DFT results

## gaseous ZrCl3(OAc)
PBE0-D3(BJ) results
dipole moment μ: 4.51 D
orbital energy of the HOMO: -9.08 eV
calculated HOMO/LUMO gap, ΔE_H-L: 6.66 eV
zero-point energy (ZPE): 144.4 kJ mol⁻¹
absolute entropy at 298 K (standard state): 459 J/(mol K)
harmonic IR peak position of the most intense band: 1523 cm⁻¹

## aluminum arsenide, tin substitutional on aluminum, charge state +1, free-carrier scattering neglected, defect concentration 1 × 10²⁰ cm⁻³, T = 300 K, RTA
r2SCAN + T-matrix and Boltzmann transport results
remark: this method missed its lab check on dopants that give free carriers; the defect's scattering is probably a little low
ν at 50% cumulative κ_L: 2.0 THz
phonon mean free path (MFP) at which cumulative κ reaches 50% of the total: 140 nm

## gas-phase reaction NiCl2(CO) → NiCl2 + CO
PBE0-D3(BJ) results
remark: this method missed its lab check; a ground state's spin is unsure
bond-breaking enthalpy at 298 K: 59.3 kJ mol⁻¹
entropy of reaction at 298 K and 1 bar: 117 J/(mol K)

## bare m-ZrO2(-111) surface, C atom (bonded to 3 H and C) of intact adsorbed EtOH, adsorbate coverage of 0.75 per nm²
r2SCAN ΔSCF on r2SCAN+rVV10 geometries results
remark: its lab check passed, but had no case like this
C 1s core-electron binding energy (CEBE) from the adsorbate-free substrate's vacuum level on a scale anchored to one measured line: 290.39 eV

## In-Ga-Zn oxide (amorphous, 2:1:1 metal atomic ratio), In atom (bonded to 5 O; 3.14 Å from the defect) at interstitial H (charge -1; as a hydroxyl; nearest metals Ga at 2.4 Å, Zn at 2.6 Å, Ga at 2.6 Å, Ga at 2.6 Å and In at 2.9 Å)
LAK on r2SCAN geometries results
remark: such values missed their lab check, which had only other elements; a learned potential made the glass; the structure isn't a minimum in HSE06; metals trap two of the electrons, and in HSE06 such forms are almost never as stable as charge +1; includes a lasting rearrangement of the glass
nuclear quadrupole interaction constant C_Q(¹¹⁵In): -152 MHz

## adatom of silicon on the Si-terminated (011) facet of PdSi in the MnP structure, unreconstructed surface, lowest-energy termination
r²SCAN results
remark: not checked against measurements; this ideal face wouldn't be stable in equilibrium
ν_0 across [100] from the Vineyard formula: 93 THz
TS imaginary frequency, magnitude, across [100]: 2.2 THz

## amorphous SiO2 with 4.1×10¹⁴ OH/cm², reaction O-H* + Hf(NMe2)4 → O-Hf(NMe2)3* + HNMe2 (Hf(NMe2)4 = tetrakis(dimethylamido)hafnium) at a full inhibitor layer of butanoic acid (bound by nPrCOOH + OH* → C4H7O2* + H2O; 3.4 per nm²), lateral cell area: 1.45 nm²
r2SCAN+rVV10 results
remark: not checked against measurements; one patch of a glass that a learned potential made; the slab has a lower form
ΔE_r for forming the adsorbed products from the non-interacting reactants: -0.73 eV
reaction energy from the separated reactants to the separated products: -0.54 eV

## reaction AlH2(Me-amd)* → AlH(Me-amd)* + H* on Rh(111), Me-amd: N,N'-dimethylacetamidinate
r2SCAN+rVV10//rev-vdW-DF2 results
remark: the same calculation in rev-vdW-DF2 missed its lab check; a bond is so stretched that an adsorbate may be little more than its pieces; the path may not begin at the reactant's pose; no saddle was found on the path; the slab's lower magnetic state isn't used
energy barrier of the proposed pathway from the adsorbed reactant: 0.00 eV

## amorphous Ga-Zn oxide (Ga:Zn = 1:2), Zn atom (bonded to 4 O; 2.91 Å from the defect) at an O vacancy holding one H (charge +1; as H on metal; the missing O was bonded to 2 Ga and 2 Zn; nearest metals Ga at 1.7 Å, Zn at 2.5 Å, Zn at 2.7 Å, Zn at 3.4 Å and Ga at 3.6 Å)
r²SCAN results
remark: such values missed their lab check; a learned potential made the glass; includes a lasting rearrangement of the glass
electric quadrupole interaction constant C_Q(⁶⁷Zn): 34.6 MHz
electric field gradient asymmetry parameter: 0.66

## Mo(N(CH3)2)4 adsorbed on Mo(110) precovered with 14.3 Si per nm², simulation cell of 1.75 nm² in the surface plane
optB88-vdW//rev-vdW-DF2 results
remark: the same calculation in rev-vdW-DF2 missed its lab check on clean surfaces; includes a transfer of charge that depends on the cell, and is probably overstated
binding energy to the surface (negative if bound): -1.50 eV

## silicon, defect pair of a substitutional nitrogen dopant and a substitutional germanium dopant, charge -1, C3v symmetry, atom: the defect's N, with 3 Si as neighbours
r²SCAN results
largest wavenumber from the one-atom partial Hessian (rest of the lattice frozen): 621 cm⁻¹
Einstein wavenumber along the intermediate principal axis (all other atoms fixed): 611 cm⁻¹
lowest vibrational wavenumber from the single-atom partial Hessian (all other atoms frozen): 296 cm⁻¹

## sinoite (disilicon dinitride oxide), boron substitutional on silicon, charge -1, atom: N with 1 B at 1.61 Å and 2 Si at 1.71 Å, 1.6 Å from the defect
HSE06 ΔSCF on r2SCAN geometries results
remark: such values missed their lab check
N 1s XPS chemical shift relative to the defect-free host: -1.30 eV

## gaseous CH2Br⁺, singlet, cation of: bromomethyl radical
ωB97X-D3(BJ) results
stockholder (Hirshfeld) charge on C: 0.21 e
Hirshfeld charge per H atom: 0.15 e
stockholder (Hirshfeld) charge on Br: 0.49 e

## InGaZnO4 (P2/m), Re on Ga's site, with its cations ordered, in its lowest form at each charge
r²SCAN results
remark: the supercell may bias an open shell's anisotropy; not checked against measurements
strain derivative of the defect formation energy, dE_f/dε, for biaxial tension in the (001) plane, q = +2, E_F at the VBM: 64 meV/%
strain sensitivity of the charged-state formation energy at the VBM, q = +2, uniaxial tensile stress along [100], signed per unit tensile strain: 3 meV/%

## AlCpI2 adsorbed on Al/Rh-terminated RhAl(110)
RPBE//rev-vdW-DF2 results
remark: the same calculation in rev-vdW-DF2 missed its lab check on binding energies; some starts fell apart, so it may be short-lived
adsorption Gibbs free energy ΔG_ads(T, p) at T = 200 °C and p = 10 Pa, harmonic approximation: 0.52 eV
adsorption Gibbs free energy ΔG_ads(T, p) at T = 300 °C and p = 10 Pa, harmonic approximation: 0.84 eV
adsorption Gibbs free energy ΔG_ads(T, p) at T = 400 °C and p = 10 Pa, harmonic approximation: 1.15 eV

## interstitial F in the subsurface of Si-terminated CoSi2(111), energetically most favourable site up to 2.58 Å into the slab, at 2.0 F atoms per square nanometre
BEEF-vdW on rescaled rev-vdW-DF2 geometries results
remark: the same calculation in rev-vdW-DF2 missed its lab check on pure metals; the thin clean slab is slightly more stable with its upper planes slid
ΔE_abs(F) vs. HF(g) − ½ H2(g) (< 0 exothermic): 2.58 eV
energy with respect to surface-adsorbed F: 3.76 eV

## the aqueous oxidation of the Si-Si bond of SiH(SiH3)2-SiH3 (a cluster model of silicon) by H2O2 with HF, 3 further explicit waters, etchant at 1 mol/L, its parts already together, multistep oxidation
ωB97M-V/SMD//B3LYP-D4 results
remark: this method missed its lab check
gas-phase ΔE_el part of the activation Gibbs energy at 25 °C: 99.9 kJ mol⁻¹
ΔΔG‡_solv (continuum model, 25 °C): -24.2 kJ mol⁻¹
ZPE contribution to ΔG‡ at 25 °C: -3.7 kJ mol⁻¹
thermal enthalpy contribution to the Gibbs free energy of activation at 25 °C: 0.2 kJ mol⁻¹
−TΔS‡ at 25 °C: 52.0 kJ mol⁻¹

## gaseous Me2NNH2, name: 1,1-dimethylhydrazine
ωB97X-D3(BJ) results
C-H bond length (min.): 1.092 Å
largest carbon–hydrogen bond length: 1.106 Å
C–N bond length: 1.453 Å
N–N interatomic distance: 1.420 Å
N-H bond length (min.): 1.013 Å
largest nitrogen–hydrogen bond length: 1.023 Å

## gallium nitride, defect pair of a hydrogen interstitial and a zinc substitutional on gallium, charge 0, atom: N with 3 Ga at 1.91 to 1.95 Å and 1 Zn at 1.94 Å, 1.9 Å from the defect
HSE06 ΔSCF on r2SCAN geometries results
remark: such values missed their lab check
N 1s XPS chemical shift relative to the defect-free host: -0.29 eV

## two-Si-backed N dangling-bond trap near Si3N4 on polar-face Al0.25Ga0.75N, amorphous Si3N4 on Al0.25Ga0.75N(000-1) (N face), interface no. 2, 3.4 Å from the interface into the Si3N4
r²SCAN results
remark: one site in one model; the same calculation in HSE06 missed its lab check
ε(0/-1) − E_VBM, Al0.25Ga0.75N: 1.52 eV

## MIM structure with a monoclinic HfO2(010) dielectric, TiN(001) electrodes and 3.7 × 10¹⁴ cm⁻² of excess O, Hf atom (bonded to 6 O at 1.98 to 2.29 Å; bonded to the added O; 3.0 Å into the monoclinic HfO2(010) from the electrode's outer plane) at interstitial O (2.0 Å into the monoclinic HfO2(010) from the electrode's outer plane) in a stack
r2SCAN ΔSCF results
remark: atoms' shifts narrowly missed their lab check; one small model of the interface; includes a wider rearrangement of the stack; the oxide's binding energies are probably too high
Hf 4f XPS binding energy difference (solid vs. Fermi level minus gas-phase HfF4 vs. vacuum level): -8.70 eV

## reaction acac* → CH3C(O)CC(CH3)O* + H* on Al-terminated RuAl(100), acac: acetylacetonate
rev-vdW-DF2 results
remark: not checked against measurements
energy of reaction with all species adsorbed separately: -0.01 eV

## In-Ga-Zn oxide (amorphous, 3:1:1 metal atomic ratio), In atom (with a share of the trapped electrons; neighbours O at 2.16, 2.17, 2.23 and 2.28 Å; nearest metal In at 2.88 Å; 1.66 Å from the defect) at an O vacancy (charge 0; the missing O was bonded to 3 In; nearest metals In at 1.7 Å, In at 1.8 Å, In at 2.2 Å, In at 3.2 Å and Ga at 3.6 Å)
HSE06 ΔSCF on r2SCAN geometries results
remark: not checked against measurements; a learned potential made the glass
In 3d core-level shift (CLS) from the mean In binding energy in the pristine film: -0.38 eV

## zinc oxide (P6_3mc, no. 186), I2-type BSF on (0001), normal strain of −3% across the plane (negative = compressive), σ_⊥ held at the resulting value and its work included, one per 51 Å in a periodic cell
TASK on r2SCAN geometries results
remark: not checked against measurements
calculated band-gap shrinkage: 0.122 eV
valence band maximum relative to that of the perfect crystal: 0.068 eV
CBM shift relative to the perfect crystal: -0.054 eV

## an isolated pair of neutral Si and Kr atoms, lowest electronic state found, relative to the separate atoms
scalar-relativistic CCSD(T) results
remark: not checked against measurements
interaction energy at a separation of 1.1 Å: 74.54 eV
interaction energy at a separation of 1.2 Å: 51.31 eV
interaction energy at a separation of 1.3 Å: 35.02 eV
interaction energy at a separation of 1.4 Å: 23.82 eV
interaction energy at a separation of 1.5 Å: 16.19 eV
interaction energy at a separation of 1.6 Å: 11.03 eV

## gas-phase reaction BH3 + HF → BH2F + H2
CCSD(T)//PBE0-D3(BJ) results
remark: not checked against measurements; the barrier from the reactants' complex may be much higher
H_TS − ΣH(separated reactants) at 298 K, one step: 46.3 kJ mol⁻¹

## clean Si0.5Ge0.5(100)-p(2×2) with buckled dimers, surface Si atom (bonded to Si and 2 Ge, and to C of the adsorbate; 0.5 Å below the adsorbate-free surface's top heavy atom) beside reacted AlMe3 (split into C2H6Al (on Ge and Si) and CH3 (on Si)), adsorbate coverage of 0.82 per nm²
HSE06 ΔSCF on r2SCAN+rVV10 geometries results
remark: its lab check passed, but had no case like this; one random arrangement of the alloy; other products may be lower
Si 2p3/2 core-electron binding energy (CEBE) from the adsorbate-free substrate's vacuum level on a scale anchored to one measured line: 104.77 eV
Si 2p3/2 core-level shift with respect to the substrate line: 0.55 eV

## CaCu5-type SrCu5 (P6/mmm, no. 191)
r²SCAN results
remark: not checked against measurements
(ρ₀λ)_a, constant mean free path: 14.3 ×10⁻¹⁶ Ω m²
ρ₀λ product along c (constant mean free path approximation): 7.19 ×10⁻¹⁶ Ω m²
directionally averaged resistivity–mean free path product, constant-λ approximation: 10.7 ×10⁻¹⁶ Ω m²

## manganese–selenium neutral-atom pair in isolation, putative electronic ground state
scalar-relativistic r2SCAN results
highest occupied orbital eigenvalue ε_H at 0.25 Å: -3.01 eV
highest occupied orbital eigenvalue ε_H at 0.3 Å: -4.20 eV
highest occupied orbital eigenvalue ε_H at 0.35 Å: -1.80 eV
highest occupied orbital eigenvalue ε_H at 0.4 Å: -2.59 eV
highest occupied orbital eigenvalue ε_H at 0.45 Å: -2.35 eV
highest occupied orbital eigenvalue ε_H at 0.5 Å: -2.08 eV

## Sn at the symmetric tilt GB in hcp Ru with boundary plane (10-12) and tilt axis [1-210], substitutional solute on the Ru site, 2.92 atoms nm⁻²
r²SCAN results
smallest distance between an tin atom and any ruthenium atom: 2.64 Å
Bader charge q_B of the Sn impurity: 0.63 e
dilation normal to the GB plane relative to the clean GB: 0.15 Å

## reaction cyclo[CH(SiI2)CHCHCHCH]* → cyclo[CH(SiI)CHCHCHCH]* + I* on Si-terminated TaSi2(10-12)
harmonic transition-state theory on RPBE//rev-vdW-DF2 results
remark: the surface itself rearranges
log10 of the rate constant of the forward reaction in s⁻¹ at 200 °C: 10.0
log10 of the rate constant of the forward reaction in s⁻¹ at 300 °C: 10.5
log10 of the rate constant of the forward reaction in s⁻¹ at 400 °C: 10.8
log10 of the reverse rate coefficient in s⁻¹ per surface site at 300 °C, for unit coverages of the reacting species: 7.1

## amorphous ternary oxide containing indium and zinc in a mole ratio of 1 to 2, Zn atom (bonded to 4 O; 3.32 Å from the defect) at an O vacancy (charge 0; the missing O was bonded to 1 In and 3 Zn; nearest metals In at 1.9 Å, Zn at 2.0 Å, Zn at 2.5 Å, Zn at 2.6 Å and Zn at 3.3 Å)
r²SCAN results
remark: such values missed their lab check; a learned potential made the glass; the structure isn't a minimum in HSE06; includes a lasting rearrangement of the glass; the sign means little, as η is near 1
electric quadrupole interaction constant C_Q(⁶⁷Zn): -10.6 MHz
electric field gradient asymmetry parameter: 0.97